DFT (r2SCAN) gives tetragonal Sc$_{2}$NiRh (space group No. 123) a width of hyperbolic range of 0.00 eV and a mean interband ε2 from 800 to 2500 nm of 24.